| Crystal | Symmetry | Theory | Result |
|---|---|---|---|
| vanadium tetrabromide (VBr₄) | P4̄2m | r2SCAN+U+rVV10 | magnetic moment 0.00 μB/atom |
| Na₃H₂At | I4/mmm | r2SCAN shifted to the HSE06 gap | refractive index at 589 nm (across c) 1.93; refractive index at 589 nm (along c) 1.94 |
| Sr₂MnHfO₆ | C2/m | HSE06 | sizes of the largest moments within atomic spheres (Mn) 2.60 μB |
| Sr₃Ga₂(SeO₃)₆ | R3̄c | r2SCAN | electron mass (in the ab plane) 1.4 m_e; electron mass (along c) 4.9 m_e |
| CaSc₂SiN₄ | Cmcm | r2SCAN | elastic constant (C44) 75.1 GPa; elastic constant (C55) 127 GPa; elastic constant (C66) 106 GPa |
| Ti₂Cu₂AuZn₂ | R3̄m | r2SCAN | theoretical band gap 0.00 eV |
| Sr₂Au₃As | Fmmm | r2SCAN | interband ε2 (0.5 eV) 12; interband ε2 (0.75 eV) 19; interband ε2 (1 eV) 22; interband ε2 (1.25 eV) 21; interband ε2 (1.5 eV) 18; interband ε2 (2 eV) 14 |
| Ta₅Nb₄In₂ | C2/m | r2SCAN | plasma frequency 3.52 eV; rms Fermi velocity 3.03 ×10⁵ m/s; resistivity times mean free path 13.2 ×10⁻¹⁶ Ω m²; lowest plasma frequency 2.25 eV; highest plasma frequency 4.94 eV; resistivity times mean free path along best axis 7.04 ×10⁻¹⁶ Ω m² |